Formula	Space group	System	Theory	Remark	Result
Sc + Se system (two neutral atoms in free space)	-	unrestricted formalism, lowest electronic state obtained	scalar-relativistic r²SCAN	-	⟨S**2⟩ at r = 1.2 Å 3.76; ⟨S**2⟩ at r = 1.3 Å 3.76; ⟨S**2⟩ at r = 1.4 Å 3.76; ⟨S**2⟩ at r = 1.5 Å 0.76; ⟨S**2⟩ at r = 1.6 Å 0.75; ⟨S**2⟩ at r = 1.8 Å 0.75
C6* chain scission to CCCCC* and C* over Al-terminated Al3Ta(110)	-	chain-C6: a chain of bare carbon atoms	r²SCAN+rVV10//rev-vdW-DF2	not checked against measurements	reaction energy E_rxn, non-interacting separate adsorbates 0.90 eV
wurtzite ZnO with La on 4.17% of the cation sites and compensating vacancies on 2.08% of the cation sites	-	stress-free, one quasi-random Zn45La2O48 cell	r²SCAN+rVV10	this method missed its lab check	basal-plane high-frequency permittivity ε∞,11, 3 ∥ c 4.30; extraordinary component of the high-frequency dielectric tensor, E ∥ c 4.39
β-carborundum	-	Cu atom occupying a Si lattice site, lowest-energy configuration for each charge state	DD-r²SCAN	not checked against measurements	isotropic elastic dipole in charge state 0 (positive for lattice expansion) 4.8 eV
In-Ga-Zn oxide (amorphous, 1:3:2 metal atomic ratio)	-	O atom (neighbours Ga at 1.82 Å (which has 3 O), Ga at 1.88 Å (5 O), Zn at 2.22 Å (5 O); 3.01 Å from the defect) at an O vacancy (charge +1; the missing O was bonded to 1 In and 2 Ga; nearest metals Ga at 1.8 Å, Ga at 1.9 Å, In at 2.7 Å, Zn at 3.4 Å and In at 3.5 Å)	DFT (r2SCAN)	a learned potential made the glass; this form is never the stable one in HSE06	s-orbital spin population in the atom's PAW sphere 0.007 electrons; spin-up minus spin-down p occupancy of the atom's PAW sphere 0.061 electrons
boron nitride	F-43m	vacancy on the N sublattice, charge +2, spin 1/2, about Td symmetry, nucleus: B with 4 N at 1.55 to 1.57 Å, 2.57 Å from the atom with the most spin, mean of 12 alike	DD-PBE0 on HSE06 geometries	the sign means little, as η is near 1	¹¹B quadrupolar coupling constant CQ 0.36 MHz
TiSi2(001) (Strukturbericht C54, clean surface)	-	surface Si atom (bonded to 3 Si and 4 Ti, and to Al of the adsorbate; 0.6 Å below the adsorbate-free surface's top heavy atom) beside intact adsorbed AlMe3, θ = 0.64 nm⁻²	r²SCAN ΔSCF on r²SCAN+rVV10 geometries	its lab check passed, but had no case like this; the thin slab distorts; the surface is metastable, as it has a lower form; a bond of the surface opens	Si 2p3/2 XPS peak position on a Fermi-referenced binding-energy scale calibrated with one measured line 98.98 eV; ΔEB(Si 2p3/2) relative to the substrate line 0.01 eV; initial-state contribution to the Si 2p3/2 core-level shift relative to the substrate peak -0.12 eV; final-state contribution to the Si 2p3/2 core-level shift relative to the substrate peak 0.13 eV
cleavage of the Al–O bond by H2SO4 in water for the Al(OH)2(H2O)-OAl(OH)2(H2O) cluster model of Al2O3	-	pathway with the new ligand coordinating to the metal first, 3 additional explicit waters, preformed etchant complex at 1 mol/L	PBE0-D3(BJ)/SMD//B3LYP-D4	this method missed its lab check; includes the metal's uptake of water; the metal may hold too few waters; forms with a further bridge, which can be much lower, were left out	complexation free energy at 25 °C (reactant complex minus separated reactants) -41.8 kJ/mol; relative Gibbs energy ΔG of the intermediate (bond uncleaved, incoming non-water group bound to the metal, 25 °C, separated reactants as zero) -93.5 kJ/mol; relative Gibbs energy of TS2 at 25 °C (Al-O cleavage and 2 H transfers, separated reactants set to zero) -31.9 kJ/mol; Gibbs energy ΔG of the post-reactive complex relative to the reactants at infinite separation (25 °C) -55.0 kJ/mol
Nb(SiH3)F4⁻(g) → NbF4⁻(g) + SiH3(g)	-	-	ωB97M-V//ωB97X-D3(BJ)	not checked against measurements	dissociation energy at 0 K 2.27 eV
reaction Ru(acac)2(CO)2* → Ru(CH3C(O)CHC(CH2)O)(acac)(CO)2* + H* on Ru(0001) precovered with 5.0 H per nm²	-	1.59 nm² cell, acac: acetylacetonate	RPBE//rev-vdW-DF2	the search may have missed a lower arrangement of the layer; any barrier to entering the layer is left out	apparent activation energy relative to the gas-phase reactant 0.80 eV
gas-phase dissociation Ru(Me-amd)(CO) → Ru(Me-amd) + CO	-	Me-amd: N,N'-dimethylacetamidinato	r²SCAN-D4//ωB97X-D3(BJ)	not checked against measurements; a ground state's spin is unsure	BDE at 0 K 3.08 eV
methylated a-SiO2 representing SiOCH, with surface densities of 2.8 nm⁻² for Si-CH3 and 1.4 nm⁻² for OH	-	MoCl5 adsorbed on a full inhibitor layer of (dimethylamino)trimethylsilane (bound by SiMe3(NMe2) + H* → SiC3H9* + C2H7N; 0.7 per nm²), 1.45 nm² supercell, gas pressure 10 Pa	transition-state theory on r²SCAN+rVV10	not checked against measurements; one patch of a glass that a learned potential made; the slab may have a lower form; with estimated vibrations	log10 of the equilibrium fractional coverage of the molecular (non-dissociated) precursor state at 400 °C, ignoring its reactions -9.4
hydrogen-passivated silicon (001) 2×1 surface having SB steps with rebonded edge atoms	-	reaction SiHCl3(g) + H* → SiHCl2* + HCl(g) (exchange with a surface group; the two bonds swap partners) at a surface Si atom that is rebonded to a step, 4.73 nm² supercell	transition-state theory on HSE06-D3(BJ)//r²SCAN+rVV10	not checked against measurements	common logarithm of the barrier-crossing frequency per free site, in s⁻¹, from the gas at 1 Torr and 400 °C -8.5; common logarithm of the barrier-crossing frequency per free site, in s⁻¹, from the gas at 1 Torr and 600 °C -5.9; common logarithm of the barrier-crossing frequency per free site, in s⁻¹, from the gas at 1 Torr and 800 °C -4.3; common logarithm of the barrier-crossing frequency per free site, in s⁻¹, from the gas at 1 Torr and 1000 °C -3.2; log10 of the rate coefficient in s⁻¹ for crossing the barrier out of the adsorbed state at 400 °C -0.6; log10 of the rate coefficient in s⁻¹ for crossing the barrier out of the adsorbed state at 600 °C 2.5
monoclinic (P21/c) ZrO2 with La on 12.5% of the cation sites and compensating vacancies on 3.12% of the O sites	-	stress-free, one quasi-random Zr28La4O62 cell	hybrid DFT (HSE06)	-	one third of the trace of the static dielectric tensor at fixed strain 20.8; smallest principal static relative permittivity, strain-clamped 18.1; intermediate principal component of the static permittivity tensor (clamped) 21.2; largest principal static dielectric constant at fixed strain 23.0
decomposition step of surface-bound cyclic C(CHCH2)CHCHCHCHCH to cyclic C(CHCH)CHCHCHCHCH plus adsorbed H on Mo(110)	-	-	harmonic transition-state theory on optB88-vdW//rev-vdW-DF2	the same calculation in rev-vdW-DF2 missed its lab check on barriers	log10 kf(200 °C) in s⁻¹ 7.5; log10 kf(300 °C) in s⁻¹ 8.5; log10 kf(400 °C) in s⁻¹ 9.3; log10(k_rev/s⁻¹) at 300 °C, per site at unit coverages 5.3; log10 of the reaction probability per incident gas molecule at 300 °C 0.0
H-covered Ge(110) surface, apart from the reacting sites	-	reaction SiH2I2(g) → SiH2I* + I* (dissociative adsorption) at two bonded surface atoms (bare Ge and bare Ge), 1.36 nm² supercell	transition-state theory on HSE06-D3(BJ)//r²SCAN+rVV10	r2SCAN+rVV10 missed its lab check on barriers	common logarithm of the barrier-crossing frequency per free site, in s⁻¹, from the gas at 1 Torr and 400 °C 4.3; common logarithm of the barrier-crossing frequency per free site, in s⁻¹, from the gas at 1 Torr and 500 °C 3.8; log10 of the rate coefficient in s⁻¹ for crossing the barrier out of the adsorbed state at 300 °C 10.8; log10 of the rate coefficient in s⁻¹ for crossing the barrier out of the adsorbed state at 400 °C 10.9; log10 of the rate coefficient in s⁻¹ for crossing the barrier out of the adsorbed state at 500 °C 11.1